Simulation summary

gaseous Al(EtCp)Me2, name: (ethylcyclopentadienyl)dimethylaluminium; binary-encounter-Bethe (BEB) theory on Hartree-Fock orbitals with an ωB97M-V threshold (remark: not checked against measurements); total electron-impact ionization cross section at 50 eV 23.5 Å²; total electron-impact ionization cross section at 70 eV 24.7 Å²; total electron-impact ionization cross section at 100 eV 23.9 Å²; total electron-impact ionization cross section at 200 eV 18.7 Å²; total electron-impact ionization cross section at 500 eV 10.8 Å²; total electron-impact ionization cross section at 1000 eV 6.52 Å²
the gas-phase reaction FeI → Fe + I; a collision-limit estimate on CCSD(T)//PBE0-D3(BJ) (remark: not checked against measurements; a ground state's spin is unsure; a large T1 diagnostic); log10 of an upper bound on the high-pressure rate constant in s⁻¹ (200 °C) -4.4; log10 of an upper bound on the high-pressure rate constant in s⁻¹ (300 °C) -1.1; log10 of an upper bound on the high-pressure rate constant in s⁻¹ (400 °C) 1.2
the gas-phase dissociative ionization e⁻ + InCl2(NEtMe) → InCl(NEtMe) + Cl⁺ + 2 e⁻; r²SCAN-D4//ωB97X-D3(BJ) (remark: not checked against measurements); thermochemical threshold energy at 0 K 16.62 eV
isolated Cu⁰–In⁰ atom pair, lowest-lying state found, measured from the free-atom dissociation limit; scalar-relativistic MP2 (remark: not checked against measurements; less sure, as one determinant describes the pair poorly); interaction energy (1 Å apart) 161.0 eV; interaction energy (1.1 Å apart) 101.5 eV
amorphous hydrogenated silicon carbonitride (a-SiCN:H) containing 39 at.% hydrogen (Si36N22C28H54 model), one CH4 molecule, saddle point at one cell's diffusion bottleneck, centred 1.97 Å from the closest atom of the pristine glass, with a shortest contact of 1.91 Å (H–H); r²SCAN+rVV10 (remark: the glass is a bond-switching model; one of the path's saddles is unconfirmed, so the barrier may be too low); harmonic wavenumber of the guest with the glass held still (highest mode) 3200 cm-1; harmonic wavenumber of the guest with the glass held still (2nd highest mode) 3190 cm-1; harmonic wavenumber of the guest with the glass held still (3rd highest mode) 3150 cm-1; harmonic wavenumber of the guest with the glass held still (4th highest mode) 3020 cm-1; harmonic wavenumber of the guest with the glass held still (5th highest mode) 1550 cm-1; harmonic wavenumber of the guest with the glass held still (6th highest mode) 1540 cm-1
loss of CO from RhBr(CO) to give RhBr in the gas phase; ωB97M-V//ωB97X-D3(BJ) (remark: not checked against measurements); bond dissociation energy at 0 K 1.63 eV
TaCoB2 [Pnma], crystal structure from r2SCAN, cell edges b, a, c in order of increasing length; PBEsol + Boltzmann transport with a constant mean free path (remark: not checked against measurements); transverse orbital magnetoresistance Δρ/ρ (averaged over three axes, with field times mean free path at 100 T nm) 2.8 %; transverse orbital magnetoresistance Δρ/ρ (averaged over three axes, with field times mean free path at 1000 T nm) 83 %; longitudinal orbital magnetoresistance Δρ/ρ (averaged over three axes, with field times mean free path at 100 T nm) 0.87 %; longitudinal orbital magnetoresistance Δρ/ρ (averaged over three axes, with field times mean free path at 1000 T nm) 16 %
CrB-type NbB [Cmcm]; RPBE (remark: not checked against measurements); product ρλ of resistivity and mean free path (constant mean free path, along a) 19.2 ×10⁻¹⁶ Ω m²; product ρλ of resistivity and mean free path (constant mean free path, along b) 13.0 ×10⁻¹⁶ Ω m²; product ρλ of resistivity and mean free path (constant mean free path, along c) 12.6 ×10⁻¹⁶ Ω m²; product ρλ of resistivity and mean free path (constant mean free path, averaged over directions) 14.4 ×10⁻¹⁶ Ω m²
SiOCH, modeled as methylated amorphous SiO2 with 2.8 Si-CH3 and 1.4 OH per nm², reaction BuCCH → C6H9* + H* (by C-H scission, opening one of the surface's Si-O bonds; BuCCH = 1-hexyne), 1.45 nm² surface unit cell, gas-phase pressure of 10 Pa; transition-state theory on HSE06-D3(BJ)//r²SCAN+rVV10 (remark: r2SCAN+rVV10 missed its lab check on sticking probabilities; one patch of a glass that a learned potential made; the slab may have a lower form; with estimated vibrations); log10 of the rate constant of the reaction from the adsorbed state in s⁻¹ (250 °C) -11.2
amorphous gallium zinc oxide with an atomic Ga:Zn ratio of 5:1, Ga atom (neighbours O at 1.79, 1.84, 1.89 and 1.92 Å; nearest metal Ga at 3.01 Å; 4.45 Å from the defect) at an O vacancy holding one H (charge 0; as H on metal; the missing O was bonded to 3 Ga; nearest metals Ga at 1.7 Å, Ga at 1.8 Å, Ga at 2.4 Å, Ga at 3.4 Å and Ga at 3.7 Å); HSE06 on r²SCAN geometries (remark: not checked against measurements; a learned potential made the glass; this method's Ga and In couplings were 30 to 70% too small in two measured radicals; the isotropic part lacks core polarization; this form is never the stable one in HSE06); isotropic ⁶⁹Ga hyperfine coupling 17.7 MHz; principal ⁶⁹Ga hyperfine value (smallest in size) 15.8 MHz; principal ⁶⁹Ga hyperfine value (middle in size) 16.1 MHz; principal ⁶⁹Ga hyperfine value (largest in size) 21.0 MHz
the gas-phase reaction B(OMe)3 + H2O → B(OH)(OMe)2 + MeOH; transition-state theory on ωB97M(2)//PBE0-D3(BJ) (remark: not checked against measurements; the barrier from the reactants' complex may be much higher); log10 of the rate per molecule in s⁻¹ under 100 Pa of the co-reactant (200 °C) -8.2; log10 of the rate per molecule in s⁻¹ under 100 Pa of the co-reactant (300 °C) -6.3; log10 of the rate per molecule in s⁻¹ under 100 Pa of the co-reactant (400 °C) -4.9
reaction [RuF5]2(g) + 14 SiH2Cl2(g) → Ru2Si3(s) + 5 SiCl2F2(g) + 6 SiHCl3(g) + 11 H2(g); rev-vdW-DF2 (remark: this method missed its lab check, putting depositions too far uphill); electronic reaction energy -23.46 eV; reaction free energy with each gas at 1 bar (200 °C) -26.92 eV; reaction free energy with each gas at 1 bar (300 °C) -27.54 eV; reaction free energy with each gas at 1 bar (400 °C) -28.19 eV
2H-WSe2, nitrogen–vacancy defect pair (N(Se)–Va(Se)), 2H polytype, at the measured lattice, charge +1, atom: N with 3 W at 1.95 Å, part of the defect; PBEsol ΔSCF on r²SCAN geometries (remark: such values missed their lab check); core-level N 1s binding-energy shift (relative to N on Se's site at charge -1) 2.10 eV
gas-phase ligand exchange Pt(CH3)2(cod) + BH3 → PtH(CH3)(cod) + BH2CH3, cod: 1,5-cyclooctadiene; ωB97X-D3(BJ); reaction entropy at 298 K and 1 bar 34.0 J/(mol K); zero-point contribution to the reaction enthalpy 2.2 kJ/mol
amorphous Ga2O3, O atom (neighbours Ga at 1.89 Å (which has 5 O), Ga at 2.05 Å (5 O), Ga at 2.07 Å (4 O), Ga at 2.16 Å (5 O); 3.45 Å from the defect) at an O vacancy (charge +2; the missing O was bonded to 3 Ga; nearest metals Ga at 2.4 Å, Ga at 2.5 Å, Ga at 2.6 Å, Ga at 3.5 Å and Ga at 3.5 Å); LAK on r²SCAN geometries (remark: such values missed their lab check; a learned potential made the glass; includes a lasting rearrangement of the glass); quadrupole coupling C_Q of ¹⁷O 3.54 MHz; field-gradient asymmetry η 0.89
rock-salt ZrN [Fm-3m], hydrogen replacing nitrogen (H(N)); GGA-PBEsol (remark: not checked against measurements); isotropic principal value of the elastic dipole (positive if it expands the crystal) 0.0 eV
SH on unpassivated, bare Cu(111), adsorbed as the whole molecule, 1.14 per square nanometre; rev-vdW-DF2; shortest bond from adsorbate S to surface Cu 2.29 Å
(3-aminopropyl)triethoxysilane adsorbed on 4H-SiC(0001), with one OH on each top Si atom, adsorbed as the whole molecule, 0.56 per square nanometre; rev-vdW-DF2//r²SCAN+rVV10 (remark: not checked against measurements; an idealized termination); adsorption energy (negative if bound) -1.09 eV
CaGa2Al2 [I4/mmm], r2SCAN-relaxed structure; HSE06 + Boltzmann transport with a constant relaxation time (remark: the same calculation in r2SCAN missed its lab check on Hall coefficients for a constant mean free path; the mean Hall coefficient's sign depends on the scattering that is assumed; so anisotropic that a polycrystal's value can lie far from the mean); ordinary weak-field Hall coefficient at 295 K (negative if electron-like) (field along a) 2.65 ×10⁻¹⁰ m³/C; ordinary weak-field Hall coefficient at 295 K (negative if electron-like) (field along c) -1.62 ×10⁻¹⁰ m³/C; ordinary weak-field Hall coefficient at 295 K (negative if electron-like) (averaged over directions) 1.23 ×10⁻¹⁰ m³/C
the asymmetric 56° grain boundary (-1 1 -10)/(1 0 1) in C11b WSi2; r²SCAN (remark: a lower structure may exist); radius of the largest interstitial hole, to the nearest nucleus 2.20 Å
Ru [P63/mmc], Ga on Ru's site at the coherent twin boundary on (10-12); r²SCAN (remark: not checked against measurements; the reference site may not be converged); segregation energy (on the tighter site in the fault plane, negative if bound) -0.568 eV
gas-phase reaction Hf(MeCp)2(CH3)2 + SiH3NHSiH3 → Hf(N(SiH3)2)(MeCp)(CH3)2 + MeCpH, second reactant: a molecular model of an imide bridge; surface modeled: silicon nitride; MeCpH: 1-methylcyclopentadiene; transition-state theory with Eckart tunneling on PW6B95-D3(BJ)//ωB97X-D3(BJ) (remark: not checked against measurements); log10 of the rate constant in cm³ molecule⁻¹ s⁻¹ (100 °C, high-pressure limit) -34.1; log10 of the rate constant in cm³ molecule⁻¹ s⁻¹ (200 °C, high-pressure limit) -30.4; log10 of the rate constant in cm³ molecule⁻¹ s⁻¹ (300 °C, high-pressure limit) -28.0; log10 of the rate constant in cm³ molecule⁻¹ s⁻¹ (400 °C, high-pressure limit) -26.2
the reaction cyclo[CH(SiCl3)CHCHCHCH]* → cyclo[CH(SiCl2)CHCHCHCH]* + Cl* on Co/Si-terminated CoSi2(110); harmonic transition-state theory on optB88-vdW//rev-vdW-DF2 (remark: the same calculation in rev-vdW-DF2 missed its lab check on barriers); log10 of the forward rate constant in s⁻¹ (200 °C) 2.5; log10 of the forward rate constant in s⁻¹ (300 °C) 4.1; log10 of the forward rate constant in s⁻¹ (400 °C) 5.3; log10 of the backward rate constant in s⁻¹ (300 °C, per site at unit coverages) -1.9; log10 of the reaction probability per collision from the gas (300 °C) -2.2
interstitial F in a stack of amorphous HfO2 between Ru(0001) electrodes, 2.1 Å from the electrode's outer plane at interface 1, 10.5×10¹³ per cm²; LAK (remark: one site in one model; includes a wider rearrangement of the stack; far spins add noise; not checked against measurements); formation energy at the electrode's Fermi level (against F2 molecules) -4.67 eV